r2SCAN+rVV10 run on B at the coincidence interface between Ru(0001) and bilayer graphene, most stable site, one solute atom per 0.82 nm², matched at 13:16 surface cells, rotated by 13.9°, graphene strained by -1% and -1% (remark: an idealized interface, with no sites tried inside the graphene) finished: closest B-Ru separation at the solute atom = 2.16 Å, Bader charge on the B solute atom = -0.21 e, V_Vor(B solute) = 13.6 Å^3